- free-standing ZrO2 slab (parent phase: tetragonal P42/nmc, orientation: (001), cation layers: 4), 3.6 × 3.6 × 5.2 Å cell setting, bare surfaces, lateral lattice parameters relaxed, areas from the unrelaxed slab: r2SCAN+rVV10 (remark: not checked against measurements; the film left that phase as it relaxed, and what it became depends on the search) slab energy in excess of the bulk crystal divided by the total area of both surfaces 1.196 J/m^2, energy measured from that of the bulk P21/c monoclinic structure 543.1 meV per cation, magnitude of the vacuum-level step across the film 0.00 eV